Calculated properties

LDA gives a CuInP2S6-type monolayer of CuInP2S6 (at +2% biaxial strain, uniform polarization reversal at fixed lattice) (remark: not checked against measurements) a switching barrier of 247.95 meV per 10-atom cell. r2SCAN+rVV10 gives a CuInP2S6-type monolayer of CuInP2Se6 (uniform polarization reversal at fixed lattice) (remark: not checked against measurements) a switching barrier of 115.21 meV per 10-atom cell.